β-KBiSe2 by r2SCAN+rVV10 -> number of electrons in occupied 3p states per K atom 6.0, DOS-weighted average of E − E_VBM over occupied K 3p states -13.21 eV, number of electrons in occupied 6s states per Bi atom 2.0, DOS-weighted average of E − E_VBM over occupied Bi 6s states -9.67 eV, number of electrons in occupied 6p states per Bi atom 2.2, number of electrons in occupied 4p states per Se atom 4.8
Y8GeP3Se4 (R-3m) by r2SCAN meta-GGA -> number of electrons in occupied 4d states per Y atom 2.0, number of electrons in occupied 4s states per Ge atom 1.3, occupied Ge 4s band centre relative to EF -8.56 eV, number of electrons in occupied 4p states per Ge atom 3.3, occupied Ge 4p band centre relative to EF -2.00 eV, number of electrons in occupied 3p states per P atom 4.0
Br2 Cl6 Cr1 Li5 (No. 65) by r2SCAN+U -> number of electrons in occupied 3d states per Cr atom 4.5, DOS-weighted average of E − E_VBM over occupied Cr 3d states -2.10 eV, number of electrons in occupied 4p states per Br atom 5.5, DOS-weighted average of E − E_VBM over occupied Br 4p states -1.58 eV, number of electrons in occupied 3p states per Cl atom 5.6, DOS-weighted average of E − E_VBM over occupied Cl 3p states -1.91 eV
Ga5 Ir1 (No. 140) by r2SCAN meta-GGA -> number of electrons in occupied 5d states per Ir atom 8.0, occupied Ir 5d band centre relative to EF -3.35 eV, number of electrons in occupied 4s states per Ga atom 1.1, occupied Ga 4s band centre relative to EF -6.26 eV, number of electrons in occupied 4p states per Ga atom 2.0, occupied Ga 4p band centre relative to EF -4.05 eV
Ba3 Fe2 Ir1 O9 (No. 186) by r2SCAN+U -> number of electrons in occupied 5p states per Ba atom 5.9, DOS-weighted average of E − E_VBM over occupied Ba 5p states -10.91 eV, number of electrons in occupied 3d states per Fe atom 5.7, DOS-weighted average of E − E_VBM over occupied Fe 3d states -5.39 eV, number of electrons in occupied 5d states per Ir atom 6.1, DOS-weighted average of E − E_VBM over occupied Ir 5d states -4.89 eV
Au1 La1 Rh1 (No. 14) by r2SCAN meta-GGA -> number of electrons in occupied 5d states per La atom 2.1, occupied La 5d band centre relative to EF -2.56 eV, number of electrons in occupied 4f states per La atom 0.2, occupied La 4f band centre relative to EF -1.93 eV, number of electrons in occupied 4d states per Rh atom 8.4, occupied Rh 4d band centre relative to EF -2.08 eV
Cr1 Ni6 V1 (No. 25) by r2SCAN meta-GGA -> number of electrons in occupied 3d states per V atom 3.9, occupied V 3d band centre relative to EF -2.60 eV, number of electrons in occupied 3d states per Cr atom 5.1, occupied Cr 3d band centre relative to EF -2.48 eV, number of electrons in occupied 3d states per Ni atom 8.8, occupied Ni 3d band centre relative to EF -2.22 eV
Ga1 Ru4 Ti5 (No. 123) by r2SCAN meta-GGA -> number of electrons in occupied 4p states per Ga atom 2.5, occupied Ga 4p band centre relative to EF -3.52 eV